Calculated properties

Formula & System & Functional & Remark & Result \\
\hline
amorphous HfO2 with 6.7 OH per nm² & reaction [C4H10O3P]H* + Hf(NMe2)4 → [C4H10O3P]Hf(NMe2)3* + HNMe2 (Hf(NMe2)4 = tetrakis(dimethylamido)hafnium) at a full inhibitor layer of butylphosphonic acid (bound by BuPO3H2 + OH* → PC4H10O3* + H2O; 3.3 per nm²), 1.19 nm² cell & rev-vdW-DF2//r2SCAN+rVV10 & not checked against measurements; one patch of a glass that a learned potential made; the separated products may be too high & reaction energy from the separated reactants to the separated products -0.63 eV \\
reaction of adsorbed N(CH3)2 with adsorbed CH3OH to form adsorbed HN(CH3)2 and CH3O on Mo(110) & - & r2SCAN+rVV10//rev-vdW-DF2 & not checked against measurements & Δ_rE for separately adsorbed species -0.87 eV \\
elementary step SiClI* + * → SiI* + Cl* on tetragonal WSi2(112) with Si termination & - & RPBE//rev-vdW-DF2 & not checked against measurements & Δ_rE for separately adsorbed species -0.46 eV \\
SiI* + H* → HI* + Si* step on the Si-terminated (112) facet of tetragonal MoSi2 & - & r2SCAN+rVV10//rev-vdW-DF2 & not checked against measurements; the surface itself rearranges & Δ_rE for separately adsorbed species 1.45 eV \\
(0001)-oriented β-Si3N4 surface functionalized with chlorine at 6.0 atoms/nm² and NH at 6.0 groups/nm² & reaction Cl* + aniline → NHPh* + HCl, 1.50 nm² cell & ωB97M-V//r2SCAN+rVV10 with a CCSD(T) cluster correction & not checked against measurements & E(adsorbed products) − E(separated reactants) -0.08 eV; reaction energy from the separated reactants to the separated products 0.22 eV; desorption energy of the gaseous by-product 0.29 eV \\
the reaction CH3C(CH)(O)O* → CH3C(O)O* + CH* on Ru(10-11) & - & optB88-vdW//rev-vdW-DF2 & not checked against measurements & Δ_rE for separately adsorbed species -1.43 eV \\
C2H4* → CH2CH* + H* on N/Ti-terminated TiN(100) & - & rev-vdW-DF2 & not checked against measurements & Δ_rE for separately adsorbed species 1.02 eV \\
hydroxylated monoclinic ZrO2(-111), with 2.3 terminal OH, 2.3 bridging OH and 2.3 H2O per nm² & reaction O-H* + HfCl4 → O-HfCl3* + HCl (first ligand exchange), 1.33 nm² cell & RPBE//r2SCAN+rVV10 & not checked against measurements & reaction energy from separated reactants to separated products -0.24 eV; energy of the adsorbed products relative to the separated reactants, prior to desorption -0.16 eV; desorption energy of the gas-phase product -0.07 eV \\
a-SiO2 surface, OH coverage 4.1 nm⁻² & reaction O-H* + O-Ru(C5H5)* → (O)2Ru* + CpH (later ligand exchange; following O-H* + RuCp2 → O-Ru(C5H5)* + CpH; the grafted Ru is bonded to one O and one OH of the surface), 1.45 nm² cell & HSE06-D3(BJ)//r2SCAN+rVV10 & not checked against measurements; may be largely strain; one patch of a glass that a learned potential made & E_rxn to fully separated products 3.63 eV; reaction energy with products still adsorbed 0.97 eV; desorption energy of the gaseous product 2.67 eV \\
reaction Mo(N(CH3)2)3(NH2)* → Mo(N(CH3)2)3(NH)* + H* on Mo/N-terminated β-Mo2N(001) & - & r2SCAN+rVV10//rev-vdW-DF2 & this method puts whole depositions too far uphill & Δ_rE for separately adsorbed species -0.43 eV \\
the reaction Al(CH3CH(CH3)O)(N(CH3)2)* → Al(N(CH3)2)* + CH3CH(CH3)O* on Al-terminated γ-TiAl(110) & - & r2SCAN+rVV10//rev-vdW-DF2 & this method puts whole depositions too far uphill; the slab's lower magnetic state isn't used & Δ_rE for separately adsorbed species 0.61 eV \\
formation of iPr-amd* and BH* from BHN(C(CH3)(NCH(CH3)2))(CH(CH3)2)* on the (0001) surface of cobalt & iPr-amd: N,N'-diisopropylacetamidinate & r2SCAN+rVV10//rev-vdW-DF2 & not checked against measurements; its magnetic state may differ from rev-vdW-DF2's & Δ_rE for separately adsorbed species 0.78 eV \\
H/Si(110) surface, H-covered everywhere but the reaction site & reaction SiH2Cl* + H* → SiH2* + HCl(g) (elimination from an adsorbed fragment; the group's Cl leaves with the other site's H, and its Si atom bonds to that site) at two bonded surface atoms (Si-SiH2Cl and Si-H), 1.25 nm² cell & rev-vdW-DF2//r2SCAN+rVV10 & not checked against measurements & E_rxn to fully separated products 2.39 eV; reaction energy with products still adsorbed 2.20 eV; desorption energy of the gaseous product 0.19 eV \\
Si0.5Ge0.5(100)-(2×1), with one Cl on each dimer atom & reaction Cl* + AsH3 → AsH2* + HCl, 1.22 nm² cell & ωB97M-V//r2SCAN+rVV10 & not checked against measurements; one random arrangement of the alloy & E(adsorbed products) − E(separated reactants) 0.19 eV; reaction energy from the separated reactants to the separated products 0.24 eV; desorption energy of the gaseous by-product 0.06 eV \\
4H-SiC(0001) slab whose top-layer Si atoms are each capped with a single H & etch step (*C)3SiH + O(g) → (*C)3Si• + OH(g) (O• taking H), 0.98 nm² cell & RPBE//r2SCAN+rVV10 & not checked against measurements; on the hexagonally stacked one of this polytype's two terraces; other bonds change too & reaction energy from separated reactants to separated products -0.87 eV; ΔE (separated reactants → adsorbed products) -2.34 eV; desorption energy of the gas-phase product 1.47 eV \\
Cu(111) (clean surface) & reaction MeSO3H → CH3O3S* + H* (by C-H scission; MeSO3H = methanesulfonic acid), 0.88 nm² cell & r2SCAN+rVV10 & not checked against measurements & energy of the adsorbed products relative to the separated reactants, with surface annealing -0.46 eV \\